First-principles data

We ran PW91 on a freestanding sheet of ordered W<sub>0.5</sub>Mo<sub>0.5</sub>Te<sub>2</sub> and found that its reciprocal of the direction-averaged inverse hole effective mass is 0.558 mₑ. When ordered Ga<sub>0.75</sub>Al<sub>0.25</sub>P (space group Amm2, no. 38) (+2% isotropic strain within the (001) plane) is calculated with PW91, the reciprocal of the direction-averaged inverse hole effective mass is 0.212 mₑ, the E<sub>strain</sub> is 6.781 meV per atom and the ⟨σ<sub>∥</sub>⟩ (tension positive) is 2.493 GPa.